Calculated properties

compound  symmetry  case  method  calculated bandgap energy [eV]
(110) Li$_{2}$CaI$_{4}$ surface  No. 12  13.0 Å film  DFT (r2SCAN)  4.3